Computed values

| compound | symmetry | system | method | remark | isotropic ²⁷Al hyperfine coupling a [MHz] | axial ²⁷Al hyperfine coupling b (A∥ = a + 2b) [MHz] |
|---|---|---|---|---|---|---|
| α-Al₂O₃ | - | gallium–oxygen complex (Ga_Al–Oᵢ), charge -1, spin 1/2, about C1 symmetry, nucleus: Al with 6 O at 1.84 to 2.04 Å, 2.73 Å from the atom with the most spin | hybrid DFT (HSE06) | this charge is never the stable one; the isotropic part lacks core polarization | -11.6 | 0.72 |
| wurtzite AlN | P63mc | Hf on Al's site next to Zn on Al's site, charge +1, spin 1/2, about Cs symmetry, nucleus: Al with 4 N at 1.87 to 1.90 Å, 1.9 Å from the atom with the most spin | hybrid DFT (HSE06) | the isotropic part lacks core polarization | -24.7 | 1.09 |